When the gas-phase dissociative electron attachment e⁻ + ZrCl2Br2 → ZrClBr2 + Cl⁻ is calculated with CCSD(T)//ωB97X-D3(BJ) (remark: not checked against measurements), the thermochemical threshold at 0 K is 1.35 eV.
We ran transition-state theory on HSE06-D3(BJ)//r2SCAN+rVV10 on the etch step (*Si)3Si(CH3) + HCl(g) → (*Si)2SiCl(CH3) + *SiH (HCl breaking the Si-Si back bond) on (111) face of silicon with all top-layer atoms singly terminated by CH3 (1.15 nm² cell) (remark: r2SCAN+rVV10 missed its lab check on barriers) and found that its log₁₀[r(1 Torr, 25 °C)/s⁻¹] for reaction from the gas phase (r per free site) is -33.2, its log₁₀[r(1 Torr, 250 °C)/s⁻¹] for reaction from the gas phase (r per free site) is -17.9, its log₁₀[r(1 Torr, 600 °C)/s⁻¹] for reaction from the gas phase (r per free site) is -9.7 and its base-10 logarithm of the first-order rate constant in s⁻¹ for reaction of the adsorbed reactant at 25 °C is -26.5.
When SiHI2 on Si-terminated Mo3Si(110) is calculated with r2SCAN+rVV10//rev-vdW-DF2 (remark: the same calculation in rev-vdW-DF2 missed its lab check; some starts fell apart, so it may be short-lived), the formation energy (gas-phase references: HI, SiH4, H2) is -3.30 eV.
When single chromium atom on free-standing graphene with a C monovacancy under a 2% biaxial tensile strain is calculated with HSE06+rVV10 on r2SCAN+rVV10 geometries (remark: the same calculation in r2SCAN+rVV10 missed its lab check), the E_bind at the most favourable binding site, free-atom reference, positive when bound is 6.25 eV and the transition-state energy relative to the isolated atom, for passage through the sheet is -3.66 eV.